DFT results

With DFT (r2SCAN), we obtain for NaBa$_{2}$AgBr$_{6}$ in R3 (at 0.5 GPa) (remark: without LO-TO splitting) a highest optical phonon frequency at Γ of 176 cm⁻¹.
Calculations on Cu3AsS4 in Pmn21 (-0.5% biaxial strain in the (100) plane) with DFT-PBEsol (remark: without LO-TO splitting) yield a highest optical phonon frequency at Γ of 347 cm⁻¹.
With PET-OMat-S (machine-learned potential), we obtain for Heusler ScNi$_{2}$In (remark: without LO-TO splitting) a highest optical phonon frequency at Γ of 241 cm⁻¹.
Calculations on Zr3InC in Pm-3m with PET-MAD-S 1.6 (machine-learned potential) (remark: without LO-TO splitting) yield a highest optical phonon frequency at Γ of 548 cm⁻¹.